compound & system & functional & remark & result \\
\hline
Cl on S's site with added H near the interface of amorphous HfO2 on monolayer MoS2 & 1.3 Å inside the MoS2 monolayer, measured from interface 1 & HSE06+D3(BJ) & one site in one model; this method missed its lab check & +2/+1 transition energy above the valence-band top of single-layer MoS2 1.55 eV; +1/0 transition energy above the valence-band top of single-layer MoS2 1.92 eV \\
near-interface O dangling bond bonded to two Al for a-Al2O3 on 1L-MoS2 & z = 2.0 Å into amorphous Al2O3, with z = 0 at interface 2 & TASK & one site in one model; the same calculation in HSE06 missed its lab check & 0/-1 transition energy above the valence-band top of single-layer MoS2 0.21 eV \\
O dangling bond (backed by one Si) near the interface of amorphous SiO2 on monolayer MoS2 & z = 0.5 Å into amorphous SiO2, with z = 0 at interface 1 & HISS & one site in one model; a metastable level in HSE06; includes a wider rearrangement of the stack; not converged with the cell's size; the same calculation in HSE06 missed its lab check & +1/0 transition energy above the valence-band top of single-layer MoS2 1.32 eV; 0/-1 transition energy above the valence-band top of single-layer MoS2 0.72 eV \\